VIr3 (Pm-3m), Au substituting for V, 1 in 8 by SOGGA -> substitution energy 3.3 eV
D022 TiAl3, Au_Ti center, 1/9 substitution by r²SCAN+rVV10 -> substitution energy 1.8 eV
cubic SrTiO3 (Pm-3m, No. 221), Mo_Ti center, 1/8 substitution by TM -> substitution energy 4.2 eV
La3Rh2C2N3 (I4/mmm), Si substituting for C, 1 in 10 by DFT-r2SCAN -> substitution energy -2.1 eV
CsAgTeS3 (P21/c), Se substituting for S (site 3 of 3), 1 in 12 by PBEsol+D3(BJ) (remark: doubtful: it includes the strain energy of another functional's geometry) -> substitution energy 0.5 eV
ordered Sn0.5Ge0.5S0.75Se1.25 (P3m1, No. 156), Bi_Sn center (next to 6 Se), 1/6 substitution by r²SCAN+D3(BJ) -> substitution energy 1.3 eV
CoAsS (Pmn21, No. 31), Cl_S center, 1/8 substitution by DFT (LDA) (remark: doubtful: it includes the strain energy of another functional's geometry) -> substitution energy 1.0 eV
AuAg2GeSe4 (I-4, No. 82), Li_Ag center (site 2 of 2), 1/8 substitution by OFR2 (remark: doubtful: it includes the strain energy of another functional's geometry) -> substitution energy -1.8 eV
In6PAs2Sb3 (P1, No. 1), Ga_In center (site 5 of 6), 1/12 substitution by PET-OMat-S (machine-learned potential) -> substitution energy -0.2 eV
SbSe (P-3m1, No. 164), S_Se center (site 3 of 3), 1/24 substitution by rVV10 -> substitution energy -0.2 eV
zinc-blende BeS (F-43m, No. 216), Ge_S center, 1/27 substitution by DFT (LDA) (remark: doubtful: it includes the strain energy of another functional's geometry) -> substitution energy 5.8 eV
FeIr3 intermetallic (Pm-3m, No. 221), Cd_Fe center, 1/8 substitution by DFT-HSE06 (remark: doubtful: it includes the strain energy of another functional's geometry) -> substitution energy 1.3 eV
V2MoB4 (Immm), C substituting for B (9-fold site), 1 in 20 by DFT (LDA) (remark: doubtful: it includes the strain energy of another functional's geometry) -> substitution energy 1.7 eV
hafnium palladium bismuth antimonide (Hf3Pd4Bi2Sb2) (Fmm2, No. 42), Ta_Hf center (site 2 of 2), 1/9 substitution by GAM (remark: doubtful: it includes the strain energy of another functional's geometry) -> substitution energy 2.2 eV
strontium lanthanum titanium oxide (SrLaTi2O6) (Pmn21, No. 31), H_O center (site 3 of 4), 1/24 substitution by DFT-PBEsol -> substitution energy 5.1 eV
PtNiCu2Al6 intermetallic (Cm, No. 8), Mn_Pt center, 1/4 substitution by DFT-r2SCAN -> substitution energy 2.5 eV